DFT results

Calculations on a-Si0.76Al0.24O1.39N0.33 with r2SCAN+rVV10 (remark: a learned potential made the glass) yield a density of 2.617 g/cm³, an E of 115 GPa, an avg. CN of cations of 4.04, a bond length (mean) of 1.687 Å and an energy of formation of -2.57 eV atom⁻¹.

Calculations on 41.6Al2O3–40CaO–18.4P2O5 glass (mol%) with r2SCAN+rVV10 (remark: a learned potential made the glass) yield a density of 2.902 g/cm³, an E of 90.1 GPa, an avg. CN of cations of 4.84, a bond length (mean) of 1.945 Å and an energy of formation of -3.10 eV atom⁻¹.